(H₃O)₂Ca(SO₄)₂ (space group P1̄) by an optimally tuned hybrid (PBE-based) => excess of the minimum direct energy gap over E_g as predicted by the optimally tuned hybrid 0.00 eV, short-range HFX fraction α_SR (tuned) 43.2 %, spread Ω of the Wannier function used in the optimal tuning 2.78 Å²
CaTiN₂ (space group Pmmn) by an optimally tuned hybrid (PBE-based) => excess of the minimum direct energy gap over E_g as predicted by the optimally tuned hybrid 0.00 eV, short-range HFX fraction α_SR (tuned) 16.7 %, spread Ω of the Wannier function used in the optimal tuning 1.76 Å²
Ba₂LuO₃F (space group Pnma) by an optimally tuned hybrid (PBE-based, with a spin-orbit correction) => excess of the minimum direct energy gap over E_g as predicted by the optimally tuned hybrid 0.00 eV
Be₂(BO₃)(HF₂) (space group C2) by an optimally tuned hybrid (PBE-based) => excess of the minimum direct energy gap over E_g as predicted by the optimally tuned hybrid 0.00 eV, short-range HFX fraction α_SR (tuned) 39.0 %, spread Ω of the Wannier function used in the optimal tuning 0.82 Å²